WPt₃ (space group Pm-3m, #221); MACE-MPA-0 (machine-learned potential); mean atomic volume 15.9 Å^3/atom
Tl₂SeI₄ (space group I4/mmm, #139); optB88-vdW; min. optical phonon freq. at Γ (imag. as negative) 19.60 cm-1